Calculated properties

Calculations on orthorhombic YAu2Si (space group Pnma, #62) with r2SCAN meta-GGA yield a ΔH_f of -0.75 eV atom⁻¹.